At the r²SCAN+U level, AgF6FeZn (space group P-31c, #163) shows a B/G ratio of 3.33, a longitudinal acoustic velocity of 4.06 km s⁻¹, a shear sound velocity of 1.88 km s⁻¹, an average speed of sound of 2.12 km s⁻¹, a Debye temperature (Θ_D) of 263 K and a minimum lattice contribution to the thermal conductivity of 0.76 W/(m K).
At the r²SCAN level, Ir4MoTi5 (space group P4/mmm, #123) shows a wavelength of the reflectance dip of 440 nm and a reflectance at the local minimum of the reflection spectrum of 50 %.
At the r²SCAN level, GeRhSc (space group P4/nmm, #129) shows a Sc 3d PDOS per atom integrated over occupied states of 1.8, a barycentre of the filled part of the Sc 3d band referenced to the Fermi energy of -2.05 eV, a Rh 4d PDOS per atom integrated over occupied states of 8.3, a barycentre of the filled part of the Rh 4d band referenced to the Fermi energy of -3.10 eV, a Ge 4s PDOS per atom integrated over occupied states of 1.4 and a barycentre of the filled part of the Ge 4s band referenced to the Fermi energy of -9.23 eV.
At the r²SCAN level, CmCr2B6 (space group Immm) shows an interband contribution to ε_2 at 0.5 eV of 53, an interband contribution to ε_2 at 0.75 eV of 39, an interband contribution to ε_2 at 1 eV of 35, an interband contribution to ε_2 at 1.25 eV of 27, an interband contribution to ε_2 at 1.5 eV of 24 and an interband contribution to ε_2 at 2 eV of 16.
At the r²SCAN+U level, CoF6Fr2Li (space group C2/m, #12) shows a conduction-band density-of-states effective mass of 20 m_e, a N_C (300 K) of 2.2e+21 cm^-3, an energy distance to the next-lowest conduction band with the same spin orientation of 0.03 eV, a spin splitting between the conduction band edges of 0.03 eV, a hole effective mass m_p* of 11 m_e and a density of states effective mass of holes of 4.9 m_e.
At the r²SCAN+U level, Co3CrO8 (space group Cc, #9) shows an electron effective mass m_e* along the a direction of 1.8 m_e and an electron effective mass along b of 3.7 m_e.
At the r²SCAN level, La5PdSn2 (space group Pbam) shows a calculated energy gap including spin-orbit interaction of 0.00 eV.
According to r²SCAN, Ir3RuZr4 (space group I4/mmm, #139) has an average interband ε₂ between 800 and 2500 nm of 44.
According to r²SCAN+rVV10 shifted to the HSE06 gap, Br2CdH6N2 (space group C2/m, #12) has a direct absorption onset at α = 1 μm⁻¹ of 4.82 eV, a calculated optical absorption onset relative to E_g of 0.22 eV, a direct absorption onset at α = 10 μm⁻¹ of 5.76 eV, a direct optical absorption coefficient α at λ = 589 nm of 0.00 per μm and a theoretical maximum power conversion efficiency of a 0.5 μm thick solar cell from direct absorption of 0.0 %.
According to r²SCAN+SOC, defect chalcopyrite HgGa2Se4 (space group I-4) has a valence-band Δ_SO of 0.38 eV, a SOC-induced valence-band spin splitting of 0.00 meV, a k-linear spin-splitting coefficient of the valence band of 0.11 eV Å and a conduction band spin-splitting energy of 0.00 meV.
At the r²SCAN level, Co11Ni4 (space group P42/mnm, #136) shows a magnetization M of 1.54 μ_B/atom.
At the r²SCAN level, Nb2NiV3 (space group P63/mmc, #194) shows a Nb 4d PDOS per atom integrated over occupied states of 4.3, a barycentre of the filled part of the Nb 4d band referenced to the Fermi energy of -1.95 eV, a V 3d PDOS per atom integrated over occupied states of 4.0, a barycentre of the filled part of the V 3d band referenced to the Fermi energy of -1.67 eV, a Ni 3d PDOS per atom integrated over occupied states of 8.7 and a barycentre of the filled part of the Ni 3d band referenced to the Fermi energy of -2.63 eV.
At the r²SCAN+rVV10 level, Ta2VSe2S4 (space group R3m) shows an elastic constant C11 of 185 GPa, an elastic constant C12 of 61.0 GPa, an elastic constant C13 of 8.2 GPa, an elastic constant C33 of 47.9 GPa, an elastic constant C44 of 9.8 GPa and an elastic constant C14 of 0.4 GPa.
According to r²SCAN, Ag2Au3Ba8 (space group Cmmm, #65) has an unscreened free-carrier plasma energy ħω_p of 2.16 eV, a lowest volume plasmon energy E_p of 2.63 eV, a spectral width of the transmission window above the plasmon of 0.00 eV, a LSPR quality factor −ε′/ε″ (λ = 633 nm) of 1.1, a solar absorptance α_s (opaque) of 44 % and a daylight transmittance of a 10 nm film of 65 %.
According to r²SCAN, CrMg2N4Sr (space group Pmn21, #31) has a rate of change of the band gap with pressure of 18.5 meV/GPa, a calculated hydrostatic deformation potential of the gap (dE_g/dlnV) of -1.97 eV, a calculated change in the smallest direct energy gap per unit volumetric strain of -1.44 eV and a hydrostatic bulk modulus of 106 GPa.
According to r²SCAN+U, F6NpZn (space group Fm-3m, #225) has a magnetization M of 0.38 μ_B/atom.
According to r²SCAN, LuPt (space group Pnma, #62) has an avg. Bader charge (Lu) of 1.70 e and an avg. Bader charge (Pt) of -1.70 e.
At the r²SCAN level, Pt6SiZn5 (space group Immm, #71) shows an interband contribution to ε_2 at 3 eV of 12 and an interband contribution to ε_2 at 5 eV of 6.7.
According to r²SCAN, ScNi2Sb (space group P63/mmc) has an avg. Bader charge (Sc) of 1.59 e, an avg. Bader charge (Ni) of -0.64 e and an avg. Bader charge (Sb) of -0.30 e.
At the HSE level, NaO2Se (space group P2/c, #13) shows a calculated direct band gap of 2.68 eV and a calculated energy gap including spin-orbit interaction of 2.68 eV.
According to r²SCAN, PtRhSnTi (space group I-4m2, #119) has a bulk resistivity times mean free path along the axis where the product is largest of 36.3 ×10⁻¹⁶ Ω m² and a current spin polarisation P of 27 %.
At the r²SCAN level, FeHf2Zn (space group P4/mmm, #123) shows an EFG V_zz (Hf) of 12.4 ×10²¹ V/m², an asymmetry parameter η of the Hf EFG tensor of 0.73, a Hf quadrupolar coupling magnitude of 1014 MHz, a highest Hf NQR frequency of 205 MHz, an EFG V_zz (Fe) of -0.38 ×10²¹ V/m² and an asymmetry parameter η of the Fe EFG tensor of 0.00.
At the HSE level, InO4V (space group C2/m, #12) shows a calculated direct band gap of 3.62 eV and a calculated energy gap including spin-orbit interaction of 3.42 eV.
According to HSE, Sr3Ga10TiO20 (space group C2/m) has a calculated direct band gap of 4.61 eV and a calculated energy gap including spin-orbit interaction of 4.58 eV.